Within vdW-DF3-opt1, Nb6RuAu (Pm-3) is found to have a density of states within about 0.4 eV of the Fermi level of 0.851 states/eV per atom.
Within OFR2, Ni1 Si3 Sr1 (I4mm) is found to have a density of states within about 0.4 eV of the Fermi level of 0.327 states/eV per atom.
A nanosheet of F1 Ti1 was studied in HISS, where its density of states within about 0.4 eV of the Fermi level equals 0.235 states/eV per atom.
Al4 La1 Sc1 (F-43m) was studied in HSE06, where its density of states within about 0.4 eV of the Fermi level equals 0.482 states/eV per atom.
Au1 Mn4 Rh3 Sb4 (P-43m) was studied in BEEF-vdW, where its density of states within about 0.4 eV of the Fermi level equals 0.544 states/eV per atom, its spin polarisation near the Fermi level equals 14.99 %, its largest spin moment on one atom equals 3.826 μB, its magnetocrystalline anisotropy (positive for an easy axis) equals 0.000 meV/atom, its magnetocrystalline anisotropy per volume (positive for an easy axis) equals 0.000 MJ/m³ and its orbital moment of the most magnetic element equals 0.026 μB.
Ag2 Br6 Cs1 Rb1 (I-4m2) was studied in LDA, where its density of states within about 0.4 eV of the Fermi level equals 0.258 states/eV per atom.
Al8 Cu1 Gd2 Ge4 Pt1 (C2/m) was studied in HSE06, where its density of states within about 0.4 eV of the Fermi level equals 0.158 states/eV per atom, its spin polarisation near the Fermi level equals 11.14 % and its largest spin moment on one atom equals 7.115 μB.
Within r²SCAN, neutral V_Zr in As4 Ca1 Li2 Zr1 (P4mm) (supercell size: 32 atoms) is found to have a density of states within about 0.4 eV of the Fermi level of 0.410 states/eV per atom.
Within MS-B86bl, Ni3Si (Pm-3m) is found to have a density of states within about 0.4 eV of the Fermi level of 0.586 states/eV per atom.
ordered Hf0.5Ti1.5P (I4mm) was studied in MS2, where its density of states within about 0.4 eV of the Fermi level equals 0.575 states/eV per atom.
Neutral V_Pt (site 1 of 4) in Pt9 Y1 Zr2 (P4/mmm) (supercell size: 24 atoms) was studied in r²SCAN, where its density of states within about 0.4 eV of the Fermi level equals 0.343 states/eV per atom.
A neutral Au vacancy in Ni4AuAl3 (P4/mmm) (32-atom cell) was studied in rMS-RPBEl (remark: doubtful: the average over energy may be far from the value at the Fermi level itself, and can even change the other way), where its density of states within about 0.4 eV of the Fermi level equals 0.474 states/eV per atom.
Within r²SCAN, Ge_C in C1 Nb2 (P-3m1) (substituted fraction x = 1/9) is found to have a density of states within about 0.4 eV of the Fermi level of 0.477 states/eV per atom.
Within HSE06, Cd_Au in Au1 Ru2 Y3 (P4/mmm) (substituted fraction x = 1/4) is found to have a density of states within about 0.4 eV of the Fermi level of 0.433 states/eV per atom.
Within r²SCAN, Co_Ni (14-fold site) in Ge1 Ni2 (P6_3/mmc) (substituted fraction x = 1/24) is found to have a density of states within about 0.4 eV of the Fermi level of 0.567 states/eV per atom.
Ag_Zn in Al1 Si5 Sr4 Zn2 (P-6m2) (substituted fraction x = 1/6) was studied in r²SCAN (remark: doubtful: the cells may differ in a second way, such as a distortion that only some of them made, so their differences needn't come from the stated change), where its density of states within about 0.4 eV of the Fermi level equals 0.354 states/eV per atom.
C4 Hf1 Nb2 W1 (Cm) was studied in r2SCAN+SOC, where its density of states within about 0.4 eV of the Fermi level equals 0.325 states/eV per atom.
Hf1 N2 Nb1 (Pbcm) was studied in PBEsol, where its density of states within about 0.4 eV of the Fermi level equals 0.308 states/eV per atom, its shear modulus (Hill average) equals 177.6 GPa, its Young's modulus (Hill average) equals 446.3 GPa, its Poisson's ratio (Hill average) equals 0.256, its longitudinal speed of sound in a polycrystal equals 6.900 km/s and its transverse speed of sound in a polycrystal equals 3.949 km/s.
Neutral V_Ba in Ba1 Ga4 Zn3 (P4/mmm) (supercell size: 32 atoms) was studied in PBEsol, where its density of states within about 0.4 eV of the Fermi level equals 0.410 states/eV per atom.
Cr1 Mo2 N1 Pt1 (P4/mmm) was studied in r²SCAN (remark: doubtful), where its density of states within about 0.4 eV of the Fermi level equals 0.730 states/eV per atom, its spin polarisation near the Fermi level equals 0.05 % and its largest spin moment on one atom equals 2.156 μB.
Within optB86b-vdW, Pt_Au in Al2 Au1 Zr1 (P4/mmm) (substituted fraction x = 1/8) is found to have a density of states within about 0.4 eV of the Fermi level of 0.407 states/eV per atom.
Within r²SCAN, TiAlN2 (I-42d) is found to have a density of states within about 0.4 eV of the Fermi level of 0.515 states/eV per atom.
HfZrNb2Si2 (I4mm) was studied in r2SCAN+SOC, where its density of states within about 0.4 eV of the Fermi level equals 0.467 states/eV per atom.
Within optB86b-vdW, Sb_Hg in Hg1 In4 Se1 Te2 (P2/m) (substituted fraction x = 1/4) is found to have a density of states within about 0.4 eV of the Fermi level of 0.380 states/eV per atom.